First-principles data

HSE06 gives Fe_W–V_S complex in free-standing monolayer 2H-WS2 (remark: a hybrid suits the metal reservoir poorly; a lower bound, as the guest's own compounds aren't counted; not checked against measurements) an E^f(q = 0) at the W-rich limit, Fe chemical potential set by bulk bcc Fe of 4.07 eV and an E^f(q = 0) at the S-rich limit, Fe chemical potential set by bulk bcc Fe of 2.70 eV.
HSE06 predicts that Se_Zr point defect in suspended monolayer 1T-ZrSe2 (remark: depends on the cell's size; not checked against measurements) has a formation energy when neutral (from solid Se and hcp Zr) of 5.64 eV, a zero-charge formation energy in Zr-rich growth conditions of 7.99 eV and a zero-charge formation energy in Se-rich growth conditions of 0.93 eV.
r²SCAN+rVV10 predicts that Co_Se in free-standing monolayer 2H-WSe2 (remark: not checked against measurements) has a formation energy when neutral (from hcp Co and solid Se) of 3.97 eV.
r²SCAN+rVV10 gives Au_ads on free-standing monolayer puckered SnS (remark: not checked against measurements) a zero-charge defect formation energy, bulk fcc gold reservoir of 1.91 eV.
r²SCAN+rVV10 gives adsorbed Zr atom (Zr_ad) on free-standing monolayer 1T-ZrS2 (remark: not checked against measurements) a neutral-defect formation energy with μ_Zr from hcp Zr of 0.38 eV, a zero-charge formation energy in Zr-rich growth conditions of 0.38 eV and a zero-charge formation energy in S-rich growth conditions of 5.57 eV.
rev-vdW-DF2 predicts that Se vacancy in freestanding monolayer 1T-SnSe2 (remark: not checked against measurements) has a neutral defect formation energy relative to bulk Se of 1.00 eV, a zero-charge formation energy in Sn-rich growth conditions of 0.60 eV and a zero-charge formation energy in Se-rich growth conditions of 1.00 eV.
r²SCAN+rVV10 gives an adatom of Hf on free-standing monolayer h-BN (remark: not checked against measurements) a neutral-defect formation energy with μ_Hf from hcp Hf of 5.82 eV.
HSE06 gives an adatom of H on the S face on free-standing monolayer WSSe (Janus 2H) (remark: the same atoms are lower as another defect; not checked against measurements) a formation energy of the neutral defect relative to gas-phase H2 of 1.88 eV.
rev-vdW-DF2 predicts that free-standing 2H-MoS2 ML with Zr at one Mo site and an H atom adsorbed beside it (remark: the same atoms are lower as another defect; not checked against measurements) has a formation energy when neutral (from hcp Zr, H2 gas and bcc Mo) of 0.00 eV.
HSE06 gives Co_Mo in free-standing monolayer 2H-MoTe2 (remark: a hybrid suits the metal reservoir poorly; not checked against measurements) an E^f[D^0] with hcp Co and bcc Mo as reservoirs of 2.20 eV.
r²SCAN+rVV10 predicts that Sn on Ga's site in free-standing monolayer GaS (remark: a lower bound, as the guest's own compounds aren't counted; not checked against measurements) has a neutral defect formation energy under Ga-rich conditions, with μ_Sn referenced to α-Sn of 2.06 eV and a neutral defect formation energy under S-rich conditions, with μ_Sn referenced to α-Sn of 0.59 eV.
r²SCAN+rVV10 gives F_S point defect in suspended monolayer 1T-HfS2 (remark: depends on the cell's size; not checked against measurements) a neutral formation energy with elemental references F2 gas and α-sulfur of -2.00 eV.